Calculated properties

DFT-r2SCAN predicts that the lanthanum indium fluoride La2InF2 [I4/mmm] has a mean Bader charge (La) of 1.69 e, a mean Bader charge (In) of -1.68 e and a mean Bader charge (F) of -0.85 e.

r2SCAN+U+rVV10 gives the potassium uranium vanadium chloride KUVCl6 [P-31c] a mean Bader charge (K) of 0.87 e, a mean Bader charge (U) of 2.12 e, a mean Bader charge (V) of 1.45 e and a mean Bader charge (Cl) of -0.74 e.

r2SCAN+rVV10 predicts that C14H12N2O10Pd [P-1] has a mean Bader charge (N) of -1.27 e, a mean Bader charge (H) of 0.39 e, a mean Bader charge (Pd) of 0.93 e, a mean Bader charge (C) of 0.65 e and a mean Bader charge (O) of -1.22 e.

DFT-r2SCAN predicts that mercury(I) monofluorophosphate [Ibam] has a mean Bader charge (Hg) of 0.68 e, a mean Bader charge (P) of 3.87 e, a mean Bader charge (O) of -1.46 e and a mean Bader charge (F) of -0.85 e.

DFT-r2SCAN predicts that the sodium zirconium fluoride Na3ZrF7 [Cm] has a mean Bader charge (Na) of 0.91 e, a mean Bader charge (Zr) of 2.87 e and a mean Bader charge (F) of -0.80 e.

r2SCAN+rVV10 gives Ba2TiSe2S2 [I4/mmm] a mean Bader charge (Ba) of 1.48 e, a mean Bader charge (Ti) of 1.84 e, a mean Bader charge (Se) of -1.23 e and a mean Bader charge (S) of -1.17 e.

DFT-r2SCAN gives Ac2Ge2O7 [P1] a mean Bader charge (Ac) of 2.37 e, a mean Bader charge (Ge) of 2.43 e and a mean Bader charge (O) of -1.37 e.

DFT-r2SCAN predicts that the ruthenium aluminum germanide Ru5Al4Ge [P4/mmm] has a mean Bader charge (Ru) of -1.73 e, a mean Bader charge (Al) of 2.07 e and a mean Bader charge (Ge) of 0.40 e.

DFT-r2SCAN predicts that the Y-Cu-Au compound YCu4Au8 [I4/mmm] has a mean Bader charge (Y) of 1.95 e, a mean Bader charge (Cu) of 0.29 e and a mean Bader charge (Au) of -0.39 e.

DFT-r2SCAN predicts that the cesium rubidium potassium oxide CsRb6KO [P1] has a mean Bader charge (Cs) of 0.30 e, a mean Bader charge (Rb) of 0.36 e, a mean Bader charge (K) of -0.95 e and a mean Bader charge (O) of -1.53 e.

DFT-r2SCAN predicts that the scandium zirconium phosphide ScZr4P5 [I4/mmm] has a mean Bader charge (Sc) of 1.67 e, a mean Bader charge (Zr) of 1.77 e and a mean Bader charge (P) of -1.75 e.

DFT-r2SCAN gives the magnesium nickel arsenide Mg3Ni4As4 [Immm] a mean Bader charge (Mg) of 1.66 e, a mean Bader charge (Ni) of -0.16 e and a mean Bader charge (As) of -1.08 e.

r2SCAN+rVV10 gives the Sr-Au-Bi compound Sr2AuBi2 [C2/m] a mean Bader charge (Sr) of 1.38 e, a mean Bader charge (Au) of -0.97 e and a mean Bader charge (Bi) of -0.90 e.

DFT-r2SCAN gives the Ti-Ru-Al compound Ti4Ru3Al [Pmmm] a mean Bader charge (Ti) of 1.33 e, a mean Bader charge (Ru) of -1.67 e and a mean Bader charge (Al) of -0.33 e.

DFT-r2SCAN gives lacunar spinel GaV4Se8 [F-43m] a mean Bader charge (Ga) of 1.05 e, a mean Bader charge (V) of 1.35 e and a mean Bader charge (Se) of -0.80 e.

DFT-r2SCAN predicts that the La-Sc-Ir compound LaScIr [P4/nmm] has a mean Bader charge (La) of 1.14 e, a mean Bader charge (Sc) of 1.45 e and a mean Bader charge (Ir) of -2.59 e.

DFT-r2SCAN gives LaSc5Ag4 [P4/mmm] a mean Bader charge (La) of -0.21 e, a mean Bader charge (Sc) of 1.36 e and a mean Bader charge (Ag) of -1.65 e.

r2SCAN+rVV10 gives Tl2PbZnBr6 [P1] a mean Bader charge (Tl) of 0.71 e, a mean Bader charge (Pb) of 1.17 e, a mean Bader charge (Zn) of 1.02 e and a mean Bader charge (Br) of -0.60 e.

DFT-r2SCAN gives the lithium niobium oxide Li2NbO3 [Immm] a mean Bader charge (Li) of 0.90 e and a mean Bader charge (O) of -1.40 e.

DFT-r2SCAN predicts that the lanthanum yttrium indium nitride LaY2InN [P4/mmm] has a mean Bader charge (La) of 1.26 e, a mean Bader charge (Y) of 1.49 e, a mean Bader charge (In) of -2.21 e and a mean Bader charge (N) of -2.03 e.

DFT-r2SCAN predicts that CaAgAs [P21/m] has a mean Bader charge (Ca) of 1.41 e, a mean Bader charge (Ag) of -0.13 e and a mean Bader charge (As) of -1.28 e.

DFT-r2SCAN gives the Sr-Pd-Ga compound Sr2Pd3Ga5 [Ibam] a mean Bader charge (Sr) of 1.38 e, a mean Bader charge (Pd) of -0.89 e and a mean Bader charge (Ga) of -0.02 e.

DFT-r2SCAN predicts that MgB2C2 [Cmce] has a mean Bader charge (Mg) of 1.70 e, a mean Bader charge (B) of 1.82 e and a mean Bader charge (C) of -2.67 e.

r2SCAN+rVV10 gives Am2(C2O4)3·6H2O [P-1] a mean Bader charge (Am) of 2.27 e, a mean Bader charge (H) of 0.64 e, a mean Bader charge (C) of 1.75 e and a mean Bader charge (O) of -1.26 e.